Calculated properties

Formula & Symmetry & System & Theory & Remark & Result \\
\hline
gadolinium-doped ZrO$_2$ in the polar Pca2_1 phase, Gd on 6.25% of cation sites with compensating V_O on 1.56% of O sites & - & (111) film, +2% biaxial strain, Zr$_{30}$Gd$_2$O$_{63}$ SQS cell, homogeneous polarization switching with polar and spacer layers interchanged & r²SCAN+rVV10 & this method missed its lab check; real films switch at far lower fields & intrinsic coercive field from the path's steepest slope (forward) 3.0 MV/cm; intrinsic coercive field from the path's steepest slope (backward) 4.1 MV/cm \\
quartz (SiO$_2$) & No. 154 & Ga incorporated on the Si sublattice neighboring N incorporated on the O sublattice, charge -1, spin 1/2, about C1 symmetry, nucleus: Ga with 3 O at 1.81 Å and 1 N at 1.87 Å, part of the defect, 1.87 Å from the atom with the most spin & PBEsol on HSE06 geometries & the isotropic part lacks core polarization & isotropic ⁶⁹Ga hyperfine coupling a -126 MHz; axial ⁶⁹Ga hyperfine coupling b (A∥ = a + 2b) 3.91 MHz \\
O_i in a-InGaZnO$_4$ & - & at a site where it rests at charge 0 as a peroxide ion, with O bonded to Zn at 1.95 Å, Zn at 2.06 Å, and O bonded to Ga at 1.90 Å, In at 2.32 Å, Fermi level at the conduction band minimum, against ½O2 & HSE06 (relaxed in HSE06) & a learned potential made the glass; not checked against measurements, and a related check on crystals missed; one site in one model & formation energy (charge 0) 0.65 eV; formation energy (charge -1) 0.69 eV; formation energy (charge -2) -0.87 eV \\
Ti adatom on the Si/Ti-terminated (101) surface of FeB-type TiSi & - & ideal surface with the energetically preferred termination & RPBE & not checked against measurements; uses lower magnetic states in which it wasn't relaxed & effective formation energy (against the bulk, stoichiometric crystal at 300 °C) 0.61 eV \\
sapphire (Al$_2$O$_3$) & - & Ag at an interstitial site & DD-RSH-CAM & the guest may have taken a host atom's site & distance from the Ag atom to its nearest neighbour, O (charge +4) 1.93 Å; distance from the Ag atom to its nearest neighbour, O (charge +3) 2.00 Å; distance from the Ag atom to its nearest neighbour, O (charge +2) 2.00 Å; distance from the Ag atom to its nearest neighbour, O (charge +1) 2.04 Å \\
gaseous InH3(PMe3) & - & name: trihydrido(trimethylphosphine)indium & ωB97M-V//ωB97X-D3(BJ) & not checked against measurements & vertical ionization energy 9.31 eV; adiabatic ionization energy (the cation is in loosely held pieces) 6.92 eV \\
gallium-doped wurtzite Al$_{0.75}$Sc$_{0.25}$N (16.7% of cation sites) & - & (0001) film, in-plane biaxial strain 0%, a single quasi-random Al$_{28}$Sc$_{12}$Ga$_8$N$_{48}$ configuration, best (lowest) unconstrained path found for reversing P in 48 f.u. & r²SCAN+rVV10 & not checked against measurements & switching barrier 81.0 meV per formula unit \\
rocksalt (RS) Al$_{0.67}$Sc$_{0.33}$N supercell with substitutional doping of 2.08 Be per 100 cations and 2.08 O per 100 anions & - & fully relaxed Al$_{31}$Sc$_{16}$BeN$_{47}$O supercell, one special quasi-random structure & r²SCAN+rVV10 & - & effective coordination number of N 5.7; mean bond length of N 2.086 Å; effective coordination number of O 4.2; mean bond length of O 2.034 Å \\
a-HfO$_2$/a-SiO$_2$ MIM structure (TiN(001) electrodes, added O dose of 1.7 × 10¹⁴ atoms/cm²) & - & added O atom (bonded to 6 Ti at 2.14 to 2.23 Å; 4.2 Å into the electrode from the electrode's outer plane against the amorphous HfO2) at O on N's site (4.2 Å into the electrode from the electrode's outer plane against the amorphous HfO2) in a stack & r²SCAN ΔSCF & atoms' shifts narrowly missed their lab check; one small model of the interface; the shift's zero is unsure by a few tenths of an eV; includes this model's interface dipole & core-level O 1s binding-energy shift (relative to the mean line 3 to 5.5 Å from the metal in the amorphous HfO2 without the defect) 0.17 eV \\
AlN & - & Ta incorporated on the Al sublattice, atoms exchanged with reservoirs of the pure elements & r²SCAN with HSE06 band edges & not checked against measurements & formation energy with Fermi level in mid gap 2.63 eV; most stable charge with Fermi level in mid gap 2 e \\
Ge + Sb system (two neutral atoms in free space) & - & ΔE = E$_{pair}$ − ΣE_atom, lowest electronic state identified & scalar-relativistic PBE0 & not checked against measurements & interaction energy (0.7 Å apart) 784.7 eV; interaction energy (0.8 Å apart) 479.6 eV; interaction energy (0.9 Å apart) 292.1 eV; interaction energy (1 Å apart) 179.5 eV; interaction energy (1.1 Å apart) 112.5 eV; interaction energy (1.2 Å apart) 71.85 eV \\
gas-phase reaction of WCl$_5$ with CH$_3$CH(CH$_3$)OH to form W(CH$_3$CH(CH$_3$)O)Cl$_4$ by proton transfer and HCl elimination & - & - & PW6B95-D3(BJ)//ωB97X-D3(BJ) & the same calculation in ωB97M-V missed its lab check on activation energies; strong spin-orbit coupling is left out & activation enthalpy at 298 K (from separated reactants, doublet path) -16.4 kJ/mol \\
gaseous TeCl4 & - & name: tellurium tetrachloride & r²SCAN-D4//ωB97X-D3(BJ) & not checked against measurements & vertical ionization energy 10.19 eV; adiabatic ionization energy 9.84 eV; vertical electron affinity 1.79 eV; anion vertical detachment energy 4.28 eV \\
2H-WS$_2$ & - & Cl incorporated on the S sublattice & r²SCAN+rVV10 with HSE06 band edges & this method missed its lab check & highest stable charge 1 e \\
bare Ru(0001) versus amorphous SiO2 with 4.1 OH per nm² & - & initial uptake of tetrakis(ethylmethylamido)hafnium after the inhibitor butanal (100 Pa; a layer with a one-molecule gap in each cell wherever it stays), precursor at 10 Pa & transition-state theory on r²SCAN+rVV10 (no better than guessing on published processes) & this method missed its lab check on sticking probabilities; first steps on ideal surfaces, not a film's selectivity; one patch of a glass that a learned potential made; the slab has a lower form; this approach missed its lab check on selectivity; uptake on Ru(0001) may be too high; uptake on SiO2 may be too high & log10 of the uptake rate on Ru(0001) over that on SiO2 (150 °C) -6.0; log10 of the uptake rate on Ru(0001) over that on SiO2 (250 °C) -6.9; log10 of the uptake rate on Ru(0001) over that on SiO2 (350 °C) -7.5 \\
W$_2$N & No. 141 & r2SCAN-relaxed structure & HSE06 + Boltzmann transport with a constant mean free path & the same calculation in r2SCAN missed its lab check; the lattice has imaginary phonons at 295 K in one or more functionals & ordinary weak-field Hall coefficient at 295 K (negative if electron-like) (field along a) -2.25 ×10⁻¹⁰ m³/C; ordinary weak-field Hall coefficient at 295 K (negative if electron-like) (field along c) -1.34 ×10⁻¹⁰ m³/C; ordinary weak-field Hall coefficient at 295 K (negative if electron-like) (averaged over directions) -1.95 ×10⁻¹⁰ m³/C \\
C at the coincidence interface of Cu(111) with Si-terminated 3C-SiC(111) & - & one solute atom per 0.72 nm², matched at 13:9 surface cells, rotated by 13.9°, SiC strained by -1.4% and -1.4% & r2SCAN & not checked against measurements; an idealized interface, with no sites tried inside the SiC; the conductor would break within itself first; includes a transfer of charge that parted faces wouldn't have & free-surface segregation energy from an interstitial site in bulk Cu (negative if bound) (solute on the SiC fracture surface) -2.41 eV \\
interstitial H in amorphous Ga-Zn oxide (Ga:Zn = 1:5) & - & 150-atom sample no. 2, Fermi level at the conduction band minimum, against ½H2 & HSE06 & a learned potential made the glass; not checked against measurements & formation energy at the most stable site (charge +1) -0.89 eV; formation energy at the most stable site (charge -1, counting only the hydride at -1) -0.19 eV; formation energy at the most stable site (charge -1, as a hydroxyl beside two trapped electrons) -0.06 eV \\
TiN (100), bare & - & MoO2Cl2 adsorbed on a full inhibitor layer of benzenethiol (bound by PhSH → C6H5S* + ½ H2; 2.8 per nm²), less one molecule per cell,, cell footprint 1.78 nm² & optB88-vdW//r²SCAN+rVV10 & not checked against measurements; its electronic state is in doubt & molecular adsorption energy (negative if bound) -3.72 eV \\
aqueous cleavage of the Si-O bond of SiH-O at a corner of the cage Si4O6, whose other corners bear H (a cluster model of hydrogen silsesquioxane) by HF & - & explicit solvation by 3 further H2O, 1 mol dm⁻³ etchant, by an associative mechanism & ωB97M-V/SMD//B3LYP-D4 & this method missed its lab check; the change with temperature is unreliable & Gibbs energy barrier at 80 °C (largest rise from the reactants or any minimum reached first) 48.5 kJ/mol; log10 of the Eyring rate per bond in s⁻¹ (80 °C, 1 mol/L of etchant) 5.7 \\
the reaction CH2CCH* → CHCCH* + H* on Si-terminated TaSi2(10-12) & - & - & optB88-vdW//rev-vdW-DF2 & the same calculation in rev-vdW-DF2 missed its lab check; the surface itself rearranges & activation barrier from the adsorbed reactant 0.85 eV \\
TaN(10$\bar{1}$1) surface reaction NH$_2$* → NH* + H* (ε phase, N-terminated slab) & - & - & harmonic transition-state theory on optB88-vdW//rev-vdW-DF2 & the same calculation in rev-vdW-DF2 missed its lab check on barriers & log10 of the forward rate constant in s⁻¹ (200 °C) 3.6; log10 of the forward rate constant in s⁻¹ (300 °C) 5.3; log10 of the forward rate constant in s⁻¹ (400 °C) 6.5; log10 of the backward rate constant in s⁻¹ (300 °C, per site at unit coverages) -1.6 \\
CHCH$_2$CHC adsorbed on the Ir(211) surface & - & - & optB88-vdW//rev-vdW-DF2 & the same calculation in rev-vdW-DF2 missed its lab check & formation energy (against CH4(g) and H2(g)) 3.21 eV \\
antipolar orthorhombic (Pbca) ZrO2 with Ga on 3.12% of the cation sites, Sc on 3.12% of the cation sites and compensating vacancies on 1.56% of the O sites & - & stress-free, one quasi-random Zr30GaScO63 cell & r²SCAN+rVV10 & not checked against measurements & shortest edge of the pseudocubic cell 5.028 Å; middle edge of the pseudocubic cell 5.085 Å; longest edge of the pseudocubic cell 5.246 Å \\